Formula	Symmetry	Functional	Average nearest-neighbor distance for aluminum atoms [angstrom]	Average nearest-neighbor distance for boron atoms [angstrom]
Al2B4P5N	No. 8	PBE	1.946	1.779